Simulation summary

compound, symmetry, case, method, calculated smallest direct gap [eV]
ZrPbO4, I41md, "(110) surface, 4.9 Å film", TASK, 2.299